Computed values

At the SCAN+rVV10 level, the (100) surface plane of MgPd8 in I4/mmm, No. 139 (8.2 Å thick film) (remark: doubtful: it includes the strain energy of another functional's geometry) shows a surface energy of 2.13 J/m2.
At the PET-OMAD-S (machine-learned potential) level, the (11-20) surface plane of NbAuSe2 in P63/mmc, No. 194 (8.5 Å thick film) shows a surface energy of 0.90 J/m2.